We ran DFT (PBEsol) on S diffusion along the (20-21)[1-210] symmetric tilt grain boundary in hcp Ru (remark: the same calculation in r2SCAN missed its lab check) and found that its energy of the segregated solute minus that at its most stable site in bulk Ru is -1.59 eV.